## HfSiO4 in I41/amd, F on O's site next to La on Hf's site, charge -1, spin 1/2, about Cs symmetry, nucleus: O with 1 Si at 1.64 Å and 2 Hf at 2.08 to 2.18 Å, 1.64 Å from the atom with the most spin
r2SCAN on HSE06 geometries results
remark: this charge is never the stable one
oxygen-17 quadrupole coupling constant (QCC): -2.45 MHz
Voronoi atomic spin population ρ: 0.071 electrons

## rutile TiO2 in #136, F_{O}–F_{O}, charge 0, spin 1, about C2 symmetry, nucleus: O with 3 Ti at 1.86 to 2.03 Å, 2.03 Å from the atom with the most spin, mean of 2 alike
PBEsol on HSE06 geometries results
remark: the sign means little, as η is near 1
oxygen-17 quadrupole coupling constant (QCC): -1.16 MHz

## alpha-quartz SiO2 in P3221, S on O's site next to Zr on Si's site, charge +3, spin 1/2, about C1 symmetry, nucleus: O with 2 Si at 1.59 to 1.64 Å, 3.01 Å from the atom with the most spin
r2SCAN on HSE06 geometries results
oxygen-17 quadrupole coupling constant (QCC): -5.63 MHz
Voronoi atomic spin population ρ: 0.013 electrons

## MgO in #225, Vac_{Mg}–Ga_{Mg}, charge 0, spin 1/2, about Cs symmetry, nucleus: O with 5 Mg at 2.00 to 2.06 Å, 3.05 Å from the atom with the most spin, mean of 2 alike
r2SCAN on HSE06 geometries results
remark: HSE06, which gave the structure, may spread the hole too far
oxygen-17 quadrupole coupling constant (QCC): 0.97 MHz
Voronoi atomic spin population ρ: 0.058 electrons

## zircon (ZrSiO4), point defect Al_{Si}, charge +1, spin 1, about C2 symmetry, nucleus: O with 1 Al at 1.79 Å and 2 Zr at 2.23 to 2.38 Å, with the most spin, mean of 2 alike
r2SCAN on HSE06 geometries results
remark: a lower, rearranged state exists
oxygen-17 quadrupole coupling constant (QCC): -11.4 MHz
Voronoi atomic spin population ρ: 0.703 electrons

## bixbyite In2O3 in #206, N_{O}–Al_{In}, charge 0, spin 1/2, on the In site with 6 O at a mean 2.18 Å, about C1 symmetry, nucleus: O with 4 In at 2.16 to 2.24 Å, 2.97 Å from the atom with the most spin
r2SCAN on HSE06 geometries results
oxygen-17 quadrupole coupling constant (QCC): 2.08 MHz
Voronoi atomic spin population ρ: 0.024 electrons

## sapphire (Al2O3), Y_{Al}–La_{Al}, charge -1, spin 1/2, about C1 symmetry, nucleus: O with 3 Al at 1.78 to 1.97 Å and 1 La at 2.18 Å, 3.19 Å from the atom with the most spin
r2SCAN on HSE06 geometries results
oxygen-17 quadrupole coupling constant (QCC): 3.61 MHz
Voronoi atomic spin population ρ: 0.104 electrons

## o-HfO2 in #29, Ti_{Hf}–Sc_{Hf}, charge 0, spin 1/2, about C1 symmetry, nucleus: O with 1 Ti at 2.03 Å and 2 Hf at 2.08 to 2.16 Å, 2.56 Å from the atom with the most spin
r2SCAN on HSE06 geometries results
remark: a lower, rearranged state exists; the electron may be partly the host's own
oxygen-17 quadrupole coupling constant (QCC): -1.46 MHz
Voronoi atomic spin population ρ: 0.090 electrons